{"formula": "IrPd4Zn5", "sg": "P4/mmm", "xc": "r2SCAN", "interband ε2 (0.5 eV)": 47, "interband ε2 (0.75 eV)": 28, "interband ε2 (1 eV)": 26, "interband ε2 (1.25 eV)": 22, "interband ε2 (1.5 eV)": 18, "interband ε2 (2 eV)": 13}
{"formula": "Ba4LaMg5", "sg": "P4/mmm", "xc": "r2SCAN", "states at the Fermi level [per eV per atom]": 0.78}